First-principles data

Compound & Symmetry & Functional & Density [g/cm³] & Mean distance to the nearest neighbour [Å] & Lattice constant a [Å] & Lattice constant b [Å] & Lattice constant c [Å] & Mean distance from Sr to its 16 nearest neighbours [Å] \\
\hline
SrLaPd$_4$As$_4$ & Cmmm, No. 65 & PBEsol & 8.229 & 2.676 & 6.113 & 10.27 & 6.117 & 3.337 \\